Simulation summary

compound  system  functional  remark  result
wet-etch step in which H3PO4 in water breaks the Hf-O bond of the HfO2 cluster model Hf(OH)F2-OHf(OH)3  3 further explicit waters, etchant at 1 mol/L, a second alternative to the lowest path found, a path on which the metal first binds the new group  LC-ωPBE-D3(BJ)/SMD//B3LYP-D4  this method missed its lab check; rough, as a constrained structure stands in for a saddle; the metal has fewer neighbors than in many solids, so may react far more easily than its film; the metal may hold too few waters; ωB97M-V's barriers on metals are below measured ones; forms with a further bridge, which can be much lower, were left out  activation free energy at 25 °C (largest rise from the reactants or any earlier minimum) 53.3 kJ/mol
the aqueous cleavage of the Ge-O bond of Ge(OH)3-OGe(OH)3 (a cluster model of GeO2) by H3PO4  2 further explicit waters, etchant at 1 mol/L, an alternative to the lowest path found, associative path  r2SCAN-D4/SMD//B3LYP-D4  this method missed its lab check  activation free energy at 25 °C (largest rise from the reactants or any earlier minimum) 34.8 kJ/mol
HF-assisted peracetic acid oxidation of the Si–H bond in SiH2(SiH3)-H in water (Si cluster model)  3 additional explicit water molecules, 1 M preassociated etchant, single-step oxidation  r2SCAN-D4/SMD//B3LYP-D4  this method missed its lab check; another saddle is lower in this method  activation free energy at 25 °C (largest rise from the reactants or any earlier minimum) 101.0 kJ/mol; log10 of the per-bond transition state theory rate in s⁻¹ at 25 °C with 1 M preformed etchant complex -4.9
aqueous-phase acidic hydrolysis of the silicon–nitrogen bond by H3O⁺ in silicon nitride modeled as the Si(NHSiH3)F2-NHSiH3 cluster  3 additional explicit water molecules, 1 M etchant, associative mechanism, second alternative to the lowest pathway found  LC-ωPBE-D3(BJ)/SMD//B3LYP-D4  this method missed its lab check; ωB97M-V's Si-N barriers are far below those from measured etch rates  activation free energy at 25 °C (largest rise from the reactants or any earlier minimum) 62.4 kJ/mol
the aqueous oxidation of the Si-C bond of SiF3-CH2SiH3 (a cluster model of SiC or SiCO) by H2O2  3 further explicit waters, etchant at 1 mol/L, multistep oxidation  ωB97M-V/C-PCM//B3LYP-D4  this method missed its lab check; probably too high, as this functional overestimates saddles with a long O-O bond  activation free energy at 25 °C (largest rise from the reactants or any earlier minimum) 137.8 kJ/mol; log10(k_Eyring/s⁻¹) per bond at 25 °C with 1 mol/L etchant -11.3
Si(OH)3–CH3 + H3O⁺(aq) (Si–C acid hydrolysis, low-k OSG cluster model)  1 further explicit water, etchant at 1 mol/L, an alternative to the lowest path found, direct path with no adduct  DLPNO-CCSD(T)/CBS//B3LYP-D4 plus ωB97M-V/SMD solvation  this method missed its lab check; with so few waters the barrier may be far off  activation free energy at 25 °C (largest rise from the reactants or any earlier minimum) 173.0 kJ/mol
aqueous cleavage of the Si-Si bond of SiF2-Si on an edge of a ten-atom silicon cage capped with H, as on a (100) face (a cluster model of silicon), by F⁻ with NH4⁺  3 more waters included explicitly, 1 mol dm⁻³ etchant with its components already associated, proceeds associatively, not by the lowest path found  ωB97M-V/C-PCM//B3LYP-D4  this method missed its lab check; rough, as a constrained structure stands in for a saddle  activation free energy at 25 °C (largest rise from the reactants or any earlier minimum) 52.9 kJ/mol
wet-etch step in which HF in water breaks the Hf-O bond of the HfO2 cluster model Hf(OH)3-OHf(OH)3  no extra explicit waters, [etchant] = 1 mol/L, route where the incoming group first coordinates the metal  ωB97M-V/C-PCM//B3LYP-D4  this method missed its lab check; the metal has fewer neighbors than in many solids, so may react far more easily than its film; the metal may hold too few waters; ωB97M-V's barriers on metals are below measured ones; forms with a further bridge, which can be much lower, were left out  activation free energy at 25 °C (largest rise from the reactants or any earlier minimum) 92.7 kJ/mol; log10(k_Eyring/s⁻¹) per bond at 25 °C with 1 mol/L etchant -3.5